Crystal	System	Functional	Remark	¹¹⁵In nuclear quadrupole coupling constant (C_Q) [MHz]
amorphous indium zinc oxide with an atomic In:Zn ratio of 1:5	In atom (bonded to 4 O; to 5 O without the defect; 2.10 Å from the defect) at an O vacancy holding two H (charge +2; as one H on metal and a hydroxyl; the missing O was bonded to 3 In; nearest metals In at 2.1 Å, In at 2.2 Å, In at 2.9 Å, Zn at 3.5 Å and In at 3.6 Å)	LAK on r2SCAN geometries	such values missed their lab check, which had only other elements; a learned potential made the glass	-421